Crystal, Space group, Method, Magnetization M [μB per atom]
C2H, P-3m1, r2SCAN, 0.00
Nb2BP, P63/mmc, PBE, 0.00
monoclinic YLuC2Br2, Cm, r²SCAN+rVV10, 0.00
cubic GaIrMo, F-43m, vdW-DF-cx, 0.00
cubic ThYLa6, Fm-3m, r2SCAN, 0.00
rhombohedral Rb2MoO6Se, R3m, r2SCAN, 0.00
trigonal AlSrGeH, P3m1, r²SCAN+rVV10, 0.00
tetragonal BeSc2C2, I4/mmm, r²SCAN+rVV10, 0.00